Calculated properties

1. InPtCuCe<sub>2</sub> [Pmc2<sub>1</sub>]: HSE (remark: doubtful: it includes the strain energy of another functional's geometry) enthalpy of formation -0.7 eV per atom
2. Ag<sub>16</sub>Ca<sub>6</sub>N [Im-3m], neutral silver self-interstitial, 46-atom supercell: r2SCAN+D3(BJ)-ATM electronic DOS in a window of about ±0.4 eV centered on the Fermi energy 0.344 states/eV per atom
3. SnRh<sub>2</sub>Mg<sub>4</sub>Ge [P-6m2], (11-20) surface, t<sub>film</sub> = 11.0 Å: HISS electronic DOS in a window of about ±0.2 eV centered on the Fermi energy 0.306 states/eV per atom
4. CoNi2Al2 [R-3m]: EAM (force field) (remark: without LO-TO splitting) highest optical phonon frequency at Γ 361 cm-1
5. Pt3SSe4Te [P3], neutral tellurium on the selenium site (Te(Se)) (site 2 of 2), 27-atom cell: rMS-RPBEl electronic DOS in a window of about ±0.4 eV centered on the Fermi energy 0.248 states/eV per atom
6. AgAl3 [P4/nmm], (100) surface, 5.7 Å film: HSE (remark: doubtful: it includes the strain energy of another functional's geometry) E<sub>surf</sub> 0.8 J/m^2
7. La<sub>4</sub>GeAs<sub>2</sub> [I-42d], indium-for-germanium substitution, 1 out of 4: HSE electronic DOS in a window of about ±0.4 eV centered on the Fermi energy 0.668 states/eV per atom
8. Cu<sub>5</sub>AgNi [I4mm], neutral copper-site vacancy (site 4 of 5), 35-atom supercell: r²SCAN mean outward NN displacement Δr around the defect -0.019 Å, maximum host-atom displacement Δr<sub>max</sub> 0.056 Å
9. Hf2TaIr [P4/mmm], (110) surface, 4.6 Å film: SCAN+rVV10 (remark: doubtful: it includes the strain energy of another functional's geometry) E<sub>surf</sub> 2.1 J/m^2
10. Al<sub>2</sub>Co<sub>3</sub>Mg [P4/mmm]: GGA-PBEsol mean atomic volume 12 Å3/atom
11. ZnCuMg<sub>6</sub> [I4/mmm], (100) surface, t<sub>film</sub> = 6.6 Å: r²SCAN nearest-neighbor distance averaged over all atoms 2.816 Å, slab thickness between the outermost nuclei 4.649 Å, minimum nearest-neighbour distance 2.602 Å
12. Pt<sub>2</sub>TaS<sub>5</sub>Te [Cm]: r2SCAN+D3(BJ) average distance d<sub>avg</sub> from S to the 3 nearest atoms 2.451 Å
13. InSc<sub>7</sub> [Fm-3m], hafnium-for-scandium substitution (next to 2 In and 10 Sc), 1 out of 28: r2SCAN+SOC (remark: doubtful: the average over energy may be far from the value at the Fermi level itself, and can even change the other way) electronic DOS in a window of about ±0.4 eV centered on the Fermi energy 1.365 states/eV per atom
14. Sr<sub>4</sub>O<sub>2</sub>TeSe [Amm2]: r²SCAN enthalpy of formation -2.5 eV per atom
15. In<sub>3</sub>AgAuPtY<sub>3</sub> [P3]: HSE electronic DOS in a window of about ±0.4 eV centered on the Fermi energy 0.347 states/eV per atom
16. GaI<sub>2</sub> [C2], (100) surface, t<sub>film</sub> = 12.4 Å: HSE12s theoretical minimum direct band gap 3.402 eV